Compound & Symmetry & System & Functional & Remark & Result \\
\hline
wurtzite AlN & P63mc & Hf on Al's site next to a vacancy of N, net spin 1 μB at charge +3 and 0 μB at charge +2 & DD-r2SCAN & the pair isn't bound at some charges & transition level above valence band (+3/+2) 1.04 eV; transition level below conduction band (+3/+2) 5.61 eV \\
Aurivillius-phase SrBi2Ta2O9 & Cmc21 & interstitial Co & r2SCAN with HSE06 band edges & a lower state may be missing; less sure for a partly filled d or f shell; the host's gap is unsure & transition level above valence band (+4/+3) 1.32 eV; transition level below conduction band (+4/+3) 2.44 eV; transition level above valence band (+3/+2) 2.02 eV; transition level below conduction band (+3/+2) 1.74 eV; transition level above valence band (+2/+1) 2.54 eV; transition level below conduction band (+2/+1) 1.22 eV \\
monoclinic zirconia & - & Ag dopant on a Zr site (Ag(Zr)) & DD-RSH-CAM & less sure for a partly filled d or f shell & transition level above valence band (+1/-1) 2.07 eV; transition level below conduction band (+1/-1) 4.25 eV \\
magnesium oxide (MgO) & - & Na–N defect pair (Na(Mg)–N(O)), most stable geometry for each charge state & DD-r2SCAN & not checked against measurements & transition level above valence band (0/-1) 2.70 eV; pressure coefficient of the transition level's height above the valence band (0/-1) 1 meV/GPa; pressure coefficient of the transition level's depth below the conduction band (0/-1) 63 meV/GPa \\
rutile tin dioxide & - & Ca dopant on a Sn site (Ca(Sn)), M_tot = 3 μ_B at q = +1, M_tot = 2 μ_B at q = 0 & HSE06 & the spin is unsure & transition level above valence band (+1/0) 0.30 eV; transition level below conduction band (+1/0) 2.56 eV \\
C on N's site beside a vacancy of N in free-standing monolayer h-BN & - & - & r2SCAN+rVV10 & such values missed their lab check & transition level above valence band (+1/0) 0.12 eV; transition level relative to the vacuum level (+1/0) -5.92 eV; transition level above valence band (0/-1) 4.20 eV; transition level relative to the vacuum level (0/-1) -1.84 eV \\
silicon (Si) & - & vacancy–Te defect pair (V(Si)–Te(Si)), most stable geometry for each charge state & r²SCAN & the spin is unsure & transition level above valence band (0/-1) 0.73 eV; pressure coefficient of the transition level's height above the valence band (0/-1) -26 meV/GPa; pressure coefficient of the transition level's depth below the conduction band (0/-1) 8 meV/GPa \\
tantalum(V) nitride (Ta3N5) & Cmcm, No. 63 & Bi dopant on a Ta site (Bi(Ta)), Wyckoff 4c, CN = 6 (N), d_avg = 2.08 Å & G₀W₀@r2SCAN + r2SCAN relaxation energies & spin-orbit coupling matters here, and is left out; not converged with the cell's size; not checked against measurements & transition level above valence band (0/-2) 1.17 eV \\
α-quartz silica & P3_221, No. 154 & F–N defect pair (F(i)–N(O)), M_tot = 1 μ_B at q = +1, M_tot = 0 μ_B at q = 0 & DD-r2SCAN & - & transition level above valence band (+1/0) 3.41 eV; transition level below conduction band (+1/0) 7.17 eV \\
alpha-quartz germanium dioxide & - & Au dopant on a Ge site (Au(Ge)) & DD-RSH-CAM & spin-orbit coupling matters here, and is left out; less sure for a partly filled d or f shell; the host's gap may be too wide & transition level above valence band (0/-1) 3.88 eV; transition level below conduction band (0/-1) 4.49 eV; transition level above valence band (-1/-2) 6.63 eV; transition level below conduction band (-1/-2) 1.74 eV; transition level above valence band (-2/-3) 7.27 eV; transition level below conduction band (-2/-3) 1.11 eV \\
Ni_i in amorphous Y2O3 & - & most stable site in each amorphous cell, cell-averaged & HSE06 on r2SCAN geometries & not checked against measurements; a learned potential made the glass & transition level above valence band (+3/+2) 0.66 eV; transition level above valence band (+2/+1) 2.51 eV \\
InAlP2 & P-4m2 & O on P's site & DD-RSH-CAM & this method missed its lab check & transition level above valence band (+1/-1) 1.12 eV; transition level below conduction band (+1/-1) 1.25 eV \\
ordered AlSb0.75As0.25 & P-43m, No. 215 & Pd dopant on an Al site (Pd(Al)), chemically ordered alloy & HSE06 & spin-orbit coupling matters here, and is left out; less sure for a partly filled d or f shell; a charge may not be stable & transition level above valence band (-1/-2) 1.29 eV; transition level below conduction band (-1/-2) 0.14 eV \\
BiSbTe3 & P2/m, No. 10 & Cu in an interstitial position (Cu(i)), chemically ordered alloy & DD-RSH-CAM + a hydrogenic model with r2SCAN's band mass & an unsure finite-size correction; a lower state may be missing; spin-orbit coupling matters here, and is left out; less sure for a partly filled d or f shell; this method missed its lab check & transition level above valence band (+1/0) 0.47 eV; transition level below conduction band (+1/0) 0.00 eV \\
cristobalite-like germanium diselenide & I-42d, No. 122 & C dopant on a Se site (C(Se)) & G₀W₀@r2SCAN + r2SCAN+rVV10 relaxation energies & a charge may not be stable; not converged with the cell's size; not checked against measurements & transition level above valence band (+2/+1) 0.28 eV \\
ordered Ga0.125Al0.875N & Cm, No. 8 & Pt in an interstitial position (Pt(i)), chemically ordered alloy & r2SCAN with HSE06 band edges & a lower state may be missing; spin-orbit coupling matters here, and is left out; less sure for a partly filled d or f shell; the host's gap may be too narrow & transition level above valence band (-1/-2) 4.72 eV; transition level below conduction band (-1/-2) 0.51 eV \\